Simulation summary

Al11 Ca1 Mn1 (C2/m) | r²SCAN | Bader partial charge averaged over Ca sites 1.33 e | Bader partial charge averaged over Mn sites -1.17 e | Bader partial charge averaged over Al sites -0.01 e
O5 Pr2 Ti1 (Pnma) | r²SCAN | Bader partial charge averaged over Pr sites 2.24 e | Bader partial charge averaged over Ti sites 2.27 e | Bader partial charge averaged over O sites -1.35 e
As3 Bi1 Y4 (P63/mmc) | r2SCAN+rVV10 | Bader partial charge averaged over Y sites 1.78 e | Bader partial charge averaged over Bi sites -1.53 e | Bader partial charge averaged over As sites -1.86 e
Au1 In1 La2 Te5 (Cmc21) | r2SCAN+rVV10 | Bader partial charge averaged over La sites 1.74 e | Bader partial charge averaged over Au sites -0.45 e | Bader partial charge averaged over In sites 0.84 e | Bader partial charge averaged over Te sites -0.77 e
Cs3SbBr6 (P42/m) | r2SCAN+rVV10 | Bader partial charge averaged over Cs sites 0.85 e | Bader partial charge averaged over Sb sites 1.43 e | Bader partial charge averaged over Br sites -0.66 e
Co1 Cu2 Sc4 Zn1 (R-3m) | r²SCAN | Bader partial charge averaged over Sc sites 1.47 e | Bader partial charge averaged over Co sites -1.64 e | Bader partial charge averaged over Cu sites -1.46 e | Bader partial charge averaged over Zn sites -1.30 e
Ca3Fe3N5 (P-1) | r²SCAN | Bader partial charge averaged over Ca sites 1.47 e | Bader partial charge averaged over Fe sites 1.23 e | Bader partial charge averaged over N sites -1.62 e
Pd1 Pt1 Si1 (P-62m) | r²SCAN | Bader partial charge averaged over Pd sites -0.12 e | Bader partial charge averaged over Pt sites -1.13 e | Bader partial charge averaged over Si sites 1.25 e